Computed values

formula	space group	theory	mean distance from the As site to its 2 nearest neighbours [Å]
ordered Cs1.5Rb0.5AuAs	Pm	r2SCAN meta-GGA	2.501
H4SnAs2F2	C2/m	r2SCAN+D3(BJ)	1.497